Calculated properties

LaOH (F-43m) was studied in HSE06, where its computed electronic band gap equals 4.77 eV.